## amorphous GaZnO_x (Ga/Zn = 1/5), O atom (bonded to 2 Ga and 1 Zn; 2.99 Å from the defect) at an O vacancy holding two H (charge 0; as two H on metals; the missing O was bonded to 2 Ga and 1 Zn; nearest metals Ga at 1.8 Å, Zn at 2.0 Å, Ga at 2.8 Å, Zn at 3.2 Å and Zn at 3.3 Å)
LAK on r2SCAN geometries results
remark: such values missed their lab check; a learned potential made the glass; includes a lasting rearrangement of the glass
NQCC C_Q for ¹⁷O: 5.26 MHz

## amorphous InZnO_x (In/Zn = 1/5), O atom (bonded to 4 Zn; 3.88 Å from the defect) at interstitial H (charge +1; as a hydroxyl; nearest metals Zn at 2.3 Å, Zn at 2.3 Å, Zn at 2.6 Å, Zn at 2.6 Å and Zn at 2.7 Å)
HSE06 on r2SCAN geometries results
remark: such values missed their lab check; a learned potential made the glass
NQCC C_Q for ¹⁷O: -2.22 MHz

## a-InGaZnO (In:Ga:Zn = 2:1:2), O atom (bonded to 1 In and 2 Zn at 1.93 to 2.10 Å), defect-free, quenched sample 7
r²SCAN results
remark: such values missed their lab check; a learned potential made the glass
NQCC C_Q for ¹⁷O: -1.53 MHz
quadrupolar asymmetry: 0.52

## amorphous Ga-Zn oxide (Ga:Zn = 1:2), O atom (bonded to 2 Ga and 1 Zn at 1.85 to 1.90 Å), defect-free, quenched sample 4
r²SCAN results
remark: such values missed their lab check; a learned potential made the glass
NQCC C_Q for ¹⁷O: 5.74 MHz
quadrupolar asymmetry: 0.68

## amorphous In-Ga oxide (In:Ga = 1:5), O atom (bonded to 1 In and 3 Ga; 3.46 Å from the defect) at an O vacancy (charge 0; the missing O was bonded to 2 In and 2 Ga; nearest metals Ga at 1.0 Å, Ga at 2.2 Å, In at 2.2 Å, In at 2.8 Å and Ga at 3.2 Å)
HSE06 on r2SCAN geometries results
remark: such values missed their lab check; a learned potential made the glass
NQCC C_Q for ¹⁷O: 3.91 MHz

## a-InGaZnO (In:Ga:Zn = 1:4:1), O atom (neighbours Ga at 1.82 Å (which has 4 O), Ga at 1.87 Å (5 O), Ga at 2.03 Å (5 O); 2.81 Å from the defect) at an O vacancy (charge 0; the missing O was bonded to 1 In and 2 Ga; nearest metals Ga at 1.8 Å, In at 1.8 Å, Ga at 2.6 Å, Ga at 3.3 Å and Ga at 3.3 Å)
HSE06 on r2SCAN geometries results
remark: such values missed their lab check; a learned potential made the glass
NQCC C_Q for ¹⁷O: 5.16 MHz
quadrupolar asymmetry: 0.53

## amorphous Ga-Zn oxide (Ga:Zn = 5:1), O atom (bonded to 3 Ga; 2.70 Å from the defect) at an O vacancy (charge 0; the missing O was bonded to 3 Ga; nearest metals Ga at 1.4 Å, Ga at 1.6 Å, Ga at 2.6 Å, Ga at 3.3 Å and Ga at 3.3 Å)
HSE06 on r2SCAN geometries results
remark: such values missed their lab check; a learned potential made the glass; includes a lasting rearrangement of the glass
NQCC C_Q for ¹⁷O: 3.93 MHz

## amorphous In-Zn oxide (In:Zn = 1:3), O atom (bonded to 1 In and 3 Zn; 3.32 Å from the defect) at interstitial H (charge +1; as a hydroxyl; nearest metals Zn at 2.4 Å, Zn at 2.5 Å, Zn at 2.7 Å, In at 2.8 Å and Zn at 3.0 Å)
HSE06 on r2SCAN geometries results
remark: such values missed their lab check; a learned potential made the glass
NQCC C_Q for ¹⁷O: 2.22 MHz